Q: What does harmonic transition-state theory on r2SCAN+rVV10//rev-vdW-DF2 give for the reaction Ru(PF3)* → Ru* + PF3* on Ru(0001) precovered with 5.9 CO per nm² (slab area 1.02 × 10⁻¹⁴ cm² per cell) (remark: the same calculation in rev-vdW-DF2 missed its lab check on clean surfaces' barriers)?
A: The base-10 logarithm of the forward reaction rate constant in s⁻¹ at 200 °C is 10.2, the base-10 logarithm of the forward reaction rate constant in s⁻¹ at 300 °C is 10.6, the base-10 logarithm of the forward reaction rate constant in s⁻¹ at 400 °C is 10.8 and the log10 of the site-normalized backward rate constant in s⁻¹ at unit coverages, 300 °C is 9.1.

Q: What does harmonic transition-state theory on optB88-vdW//rev-vdW-DF2 give for the bond scission of adsorbed SiHCl3 that gives SiHCl2* and Cl* on molybdenum (111) (remark: the same calculation in rev-vdW-DF2 missed its lab check on barriers; it probably has a faster way to split; the saddle is mainly another motion than the bond's breaking)?
A: The base-10 logarithm of the forward reaction rate constant in s⁻¹ at 200 °C is 10.3, the base-10 logarithm of the forward reaction rate constant in s⁻¹ at 300 °C is 10.7, the base-10 logarithm of the forward reaction rate constant in s⁻¹ at 400 °C is 10.9, the log10 of the site-normalized backward rate constant in s⁻¹ at unit coverages, 300 °C is -13.8 and the log10 of the reaction probability per gas-surface collision at 300 °C is 0.0.